Computed values

Bi1 I6 In1 Na2 [R3] by PET-OMAD-S (machine-learned potential) => elastic constant C<sub>44</sub> 5.97 GPa, ν<sub>H</sub> 0.367, longitudinal sound velocity v<sub>l</sub> (polycrystalline) 2.011 km/s, polycrystalline transverse sound velocity 0.921 km/s, Debye temperature (elastic) 89.97 K